Simulation summary

## Ga3Ir(NO2)4(NO3)16 (P1, #1)
r²SCAN+rVV10 results
shear modulus: 9 GPa
Young's modulus: 22 GPa

## LiIn2PSe2 (I-4m2, #119)
r²SCAN+rVV10 results
shear modulus: 20 GPa
Young's modulus: 51 GPa

## potassium yttrium copper oxide (KYCu2O4) (P4/mmm, #123)
DFT-r2SCAN results
shear modulus: 59 GPa
Young's modulus: 148 GPa

## BaCu2Zn3 (Cmcm)
r²SCAN+rVV10 results
shear modulus: 27 GPa
Young's modulus: 72 GPa

## LaIr2B2C (I4/mmm, #139)
DFT-PBEsol results
shear modulus: 80 GPa
Young's modulus: 215 GPa

## tantalum phosphide (TaP2) (C2/m, #12)
DFT-r2SCAN results
shear modulus: 122 GPa
Young's modulus: 297 GPa

## Ni4Si (I4/m)
DFT-r2SCAN results
shear modulus: 70 GPa
Young's modulus: 191 GPa

## Hf(CN2)2 (Pbcn, #60)
DFT-r2SCAN results
shear modulus: 20 GPa
Young's modulus: 54 GPa